{"compound": "BaC2", "space_group": "C2/c, no. 15", "system": "on the lattice of SrC2", "method": "rSCAN", "computed smallest direct gap [eV]": 1.742}
{"compound": "ordered Mg0.2Zn0.8Se", "space_group": "I-4, no. 82", "method": "HSE06 hybrid DFT", "computed smallest direct gap [eV]": 2.657}
{"compound": "Li2NaTaS4", "space_group": "P-42m, no. 111", "method": "evGW@r2SCAN", "computed smallest direct gap [eV]": 6.614}
{"compound": "karrooite (MgTi2O5)", "observed": "band gap 3.4 eV (pseudobrookite)", "method": "DSH", "computed smallest direct gap [eV]": 5.912}